crystal; space group; case; method; result
Ga₆CuCa; P4/mmm, tetragonal; -; HSE06; D(E) averaged from about 0.2 eV below to about 0.2 eV above EF 0.189 states/eV per atom
L12 InPt₃; Pm-3m, cubic; +3.6% axial strain along [001] at fixed cross-section; r²SCAN; "D(E) averaged from about 0.2 eV below to about 0.2 eV above EF 0.774 states/eV per atom; Fermi velocity averaged over the Fermi surface 3.908 10⁵ m/s; E_strained − E_unstrained 17.98 meV per atom; σ (uniaxial, tension positive) 9.323 GPa"
GaMoHfC; P-3m1, trigonal; -; MS1; D(E) averaged from about 0.2 eV below to about 0.2 eV above EF 0.309 states/eV per atom
PdSi; Pm-3m; -; LDA; "D(E) averaged from about 0.2 eV below to about 0.2 eV above EF 0.332 states/eV per atom; Fermi velocity averaged over the Fermi surface 9.372 10⁵ m/s"